Compound  Space group  Theory  Modulus of rigidity (Hill average) [GPa]  VRH Young's modulus [GPa]  Elastic stiffness coefficient c11 [GPa]  Elastic stiffness coefficient c12 [GPa]  Elastic stiffness coefficient c13 [GPa]
CuGaTi2O6  R3  DFT (PBE)  57.98  156.0  298.7  154.9  95.83